Calculations on AgCN (P6mm) with MS-PBEl yield a direction-averaged hole mass mh (harmonic mean) of 1.278 m₀. With r2SCAN meta-GGA, we obtain for Zn5STe4 (I-4) a direction-averaged hole mass mh (harmonic mean) of 0.283 m₀. With HLE17, we obtain for SnAg₂MgSSe₃ (No. 8) (remark: doubtful) a direction-averaged hole mass mh (harmonic mean) of 0.498 m₀. Calculations on BiCuCaTe₃ (No. 11) with r2SCAN meta-GGA (remark: doubtful) yield a direction-averaged hole mass mh (harmonic mean) of 0.737 m₀. With DFT (PBEsol), we obtain for Y₂Ba₂O₅ (No. 12) a direction-averaged hole mass mh (harmonic mean) of 1.321 m₀, a Hill shear modulus of 43.80 GPa, an isotropic Young's modulus in the Voigt–Reuss–Hill (VRH) scheme of 115.8 GPa, a Poisson's ratio νH in the Hill approximation of 0.322 and a polycrystalline P-wave velocity of 5.361 km/s. Calculations on Sc₂Lu₂S₄BrCl₃ (No. 42) with SCAN+rVV10 (remark: doubtful) yield a direction-averaged hole mass mh (harmonic mean) of 0.668 m₀. With MVS, we obtain for LaCaSbTe (No. 160) a direction-averaged hole mass mh (harmonic mean) of 0.587 m₀. With r2SCAN meta-GGA, we obtain for Pb₆S₅Se (No. 12) (remark: doubtful) a direction-averaged hole mass mh (harmonic mean) of 0.147 m₀. Calculations on Pb5S2Se3 (Immm) with r2SCAN meta-GGA (remark: doubtful) yield a direction-averaged hole mass mh (harmonic mean) of 0.141 m₀. Calculations on HgCu₂SiSTeSe₂ (No. 8) with HSE06 hybrid DFT yield a direction-averaged hole mass mh (harmonic mean) of 0.253 m₀ and a formation energy referenced to the Cm phases of Cu₂HgSiSSe₃ and Cu₂HgSiSTe₃ of 5.555 meV/atom. Calculations on Ba2SeH2 (I4/mmm) with r2SCAN meta-GGA (remark: doubtful) yield a direction-averaged hole mass mh (harmonic mean) of 2.424 m₀. With WC, we obtain for ZnMg₄Se₅ (No. 87) (remark: doubtful) a direction-averaged hole mass mh (harmonic mean) of 0.581 m₀. Calculations on In4HfO8 (C2/m) with r²SCAN+D3(BJ) (remark: doubtful) yield a direction-averaged hole mass mh (harmonic mean) of 4.896 m₀. With PBEsol+D3(BJ), we obtain for As2OS2 (P1) (remark: doubtful: it relaxed to a cell whose proportions differ from the given one's by over 8%) a direction-averaged hole mass mh (harmonic mean) of 0.206 m₀. With r2SCAN meta-GGA, we obtain for RbInS2 (I-4m2) a direction-averaged hole mass mh (harmonic mean) of 1.304 m₀. Calculations on BiTaBaO₆ (No. 149) with DFT (PBEsol) yield a direction-averaged hole mass mh (harmonic mean) of 2.072 m₀, a Hill shear modulus of 32.04 GPa, an isotropic Young's modulus in the Voigt–Reuss–Hill (VRH) scheme of 84.88 GPa, an elastic tensor component C11 of 176.0 GPa and an elastic tensor component C12 of 98.97 GPa. With r²SCAN+SOC, we obtain for LuSc3C2F4 (Cm) (remark: doubtful) a direction-averaged hole mass mh (harmonic mean) of 1.025 m₀. With r2SCAN meta-GGA, we obtain for Sn₂CsF₅ (No. 139) a direction-averaged hole mass mh (harmonic mean) of 0.993 m₀. With r²SCAN+D3(BJ), we obtain for Mg₂Cd₃Se₂Te₃ (No. 160) a direction-averaged hole mass mh (harmonic mean) of 0.370 m₀. With DFT (PBEsol), we obtain for InSiO3 (P-31m) a direction-averaged hole mass mh (harmonic mean) of 0.973 m₀, a Hill shear modulus of 54.65 GPa, an isotropic Young's modulus in the Voigt–Reuss–Hill (VRH) scheme of 143.0 GPa, an elastic tensor component C11 of 237.8 GPa, an elastic tensor component C12 of 96.25 GPa and an elastic tensor component C13 of 75.26 GPa. Calculations on ScCd2BiO6 (R3) with DFT (PBEsol) yield a direction-averaged hole mass mh (harmonic mean) of 2.534 m₀, a Hill shear modulus of 62.13 GPa, an isotropic Young's modulus in the Voigt–Reuss–Hill (VRH) scheme of 163.4 GPa, an elastic tensor component C11 of 261.1 GPa and an elastic tensor component C12 of 132.0 GPa. With DFT (PBEsol), we obtain for BeCuP (R-3m) a direction-averaged hole mass mh (harmonic mean) of 0.222 m₀, a Hill shear modulus of 57.90 GPa, an isotropic Young's modulus in the Voigt–Reuss–Hill (VRH) scheme of 150.9 GPa, an elastic tensor component C11 of 214.1 GPa and an elastic tensor component C12 of 97.36 GPa. Calculations on Mg₄BeS₅ (No. 119) with r²SCAN+rVV10 yield a direction-averaged hole mass mh (harmonic mean) of 0.823 m₀. With HSE06 hybrid DFT, we obtain for SnIn₂Te₂S₃ (No. 1) a direction-averaged hole mass mh (harmonic mean) of 0.629 m₀.